Simulation summary

aqueous [Fe(C4H14N3)(OH)(H2O)3]³⁺, octahedral, sextet, ligand bound by 2 amine N, protonated at amine N; ligand, in any protonation state: diethylenetriamine
functional: ωB97M-V/SMD//B3LYP-D4 with no outer waters
minimum ligand amine N–Fe bond order (Wiberg): 0.24
maximum Wiberg bond index between Fe and ligand amine N: 0.28
WBO(Fe–OH): 0.56
min. Fe–O(aqua) Wiberg bond order (WBO): 0.19
highest Wiberg bond index (WBI) between Fe and a coordinated water molecule: 0.22